Calculated properties

Within optB88-vdW//r2SCAN+rVV10, the reaction Ru(EtCp)* + H2 → RuH(EtCp)* + H* (with that H on an atom that held the fragment) on amorphous Si3N4 with 4.3 NH2 and 4.3 NH per nm², carrying the product of N-H* + Ru(EtCp)(dmpd) → N-Ru(EtCp)* + Hdmpd (1.16 nm² cell) (remark: not checked against measurements; a higher saddle may lie on the way; an unconfirmed saddle; includes a rearrangement of the surface; its edge-sharing tetrahedra may be unusually reactive; one patch of a glass that a learned potential made; the precursor's own reaction is doubtful; the reference surface relaxed to a lower form; the slab has a lower form) is found to have an activation barrier from the adsorbed state of 1.01 eV. HfSb (Cmcm) (r2SCAN structure, axes a < b < c) was studied in r2SCAN + spin-orbit coupling + Boltzmann transport with a constant mean free path (remark: not checked against measurements), where its orbital MR (B ⊥ I, Bλ = 100 T nm, three-axis average) equals 2.4 %, its orbital MR (B ⊥ I, Bλ = 1000 T nm, three-axis average) equals 70 %, its relative resistivity change from orbital motion in a longitudinal magnetic field, averaged over three axes at Bℓ = 100 T nm equals 0.32 % and its relative resistivity change from orbital motion in a longitudinal magnetic field, averaged over three axes at Bℓ = 1000 T nm equals 6.3 %. An O atom (bonded to 2 Hf at 1.93 to 1.94 Å with an angle of 154°; 5.7 Å from the defect's centre; 4.7 Å into the amorphous HfO2 from the interface) at an O vacancy (charge -1; spin moment 1 μB; 1.7 Å into the amorphous HfO2 from the interface) in a stack of a-HfO2 on a-Al2O3 was studied in r2SCAN ΔSCF on HSE06 geometries (remark: atoms' shifts narrowly missed their lab check; one small model of the interface; the mean of any spin-split line; includes a wider rearrangement of the stack), where its O 1s core-level shift relative to the same atom in the defect-free structure equals 0.14 eV. Within RPBE//rev-vdW-DF2, the splitting of Co(CH2CHCH2)(CO)* into Co(CH2CHCH2)* and CO* on the CoSi2(111) surface with silicon as the outermost layer (remark: this method puts whole depositions too far uphill) is found to have a ΔE_r (each adsorbed species calculated separately) of -0.60 eV. CH3NHCHCH2(ads) on Ru(0001) was studied in detailed balance with unit sticking on rev-vdW-DF2 (remark: this method missed its lab check on binding energies), where its log10 of the rate constant for desorption in s⁻¹ at 200 °C equals -3.5, its log10 of the rate constant for desorption in s⁻¹ at 300 °C equals 0.3 and its log10 of the rate constant for desorption in s⁻¹ at 400 °C equals 3.0. Within HSE06 on r2SCAN geometries, an O atom (bonded to 1 In, 1 Ga and 1 Zn at 1.84 to 2.07 Å) in amorphous InGaZnO4 with a low mass density of 5.53 g cm⁻³ (defect-free, quenched sample 4) (remark: such values missed their lab check; a learned potential made the glass) is found to have a ¹⁷O quadrupole coupling constant (C_Q) of 5.13 MHz. Within RPBE//r2SCAN+rVV10, the reaction SiH2Cl2(g) + H* → SiH2Cl* + HCl(g) (exchange with a surface group; the two bonds swap partners) at a surface Ge atom on Ge(111):H (1.25 nm² cell) (remark: not checked against measurements) is found to have an activation energy from the adsorbed state of 2.15 eV, an apparent activation energy (TS relative to the separated reactants) of 2.34 eV, an activation energy of the reverse reaction starting from the adsorbed products of 1.58 eV and an overall energy barrier including desorption (largest rise from any state to a later one) of 2.34 eV. the gas-phase dissociation 1-C6H12⁺ → CH2CHCH2CH2CH2⁺ (rearranged) + CH3 (parent molecule: 1-hexene) was studied in ωB97M-V//ωB97X-D3(BJ) (remark: not checked against measurements), where its energy change on dissociation at 0 K equals 1.33 eV.